When monoclinic ZnAuTi3Hf (space group Cm) is calculated with PET-OMat-S (machine-learned potential), the bulk modulus B0 is 116 GPa.

When orthorhombic NiCoGe2(0 1 0) (space group Pmn21) (10.7 Å film) is calculated with DFT (LDA), the calculated energy gap is 0.00 eV.

When trigonal ordered CdSe0.5Te0.5 (space group P3m1) is calculated with DFT-PBE (remark: doubtful: it includes the strain energy of another functional's geometry), the E_form is -0.58 eV/atom.

We ran DFT-PBE on Bi substituting for Sb in Li2AgSb (space group Cmcm) (1 in 8) and found that its substitutional energy is 0.34 eV.